Simulation summary

Ti3TaCo4Al4 (Pmm2), +1% biaxial strain in the (001) plane / DFT-LDA / density of states within about 0.4 eV of the Fermi level 1.056 states/eV per atom
NiPd4 (R-3m), no spin / DFT (PBEsol) / density of states within about 0.4 eV of the Fermi level 1.919 states/eV per atom / energy relative to the ferromagnetic start 92.92 meV per Ni atom
C14H10N4Se4 (P-1) / rVV10 / density of states within about 0.4 eV of the Fermi level 0.134 states/eV per atom
Co6Ge6Ti (P6/mmm), -2.25% uniaxial strain along [0001] / OFR2 / density of states within about 0.4 eV of the Fermi level 0.671 states/eV per atom